Calculated properties

## freestanding (201)-oriented antipolar Pbca Hf0.5Zr0.5O2 thin film with a thickness of 8 cation layers, indexed on a 10.0 × 5.2 × 5.1 Å cell, Hf and Zr in alternate planes, with 6 H2O taken up on each face per 75 Å² cell
r2SCAN+rVV10 results
remark: not checked against measurements; some molecules are loosely bound and turn easily; sensitive to the arrangement of H
average bond length of 3-fold coordinated O at the surface with the lower vacuum level: 2.10 Å
average Bader charge of 3-fold cation-coordinated oxygen at the lower-vacuum-level surface: -1.31 e
mean bond distance of OH attached to 1 cation on the side with the lower vacuum level: 2.06 Å
atoms-in-molecules (AIM) charge averaged over OH species bonded to 1 cation on the face with the lower-lying vacuum level: -0.69 e
average bond length of OH bonded to 2 cations on the surface with the lower vacuum level: 2.18 Å
average Bader charge q(OH) at sites with 2 nearest-neighbour cations on the face of lower vacuum level: -0.70 e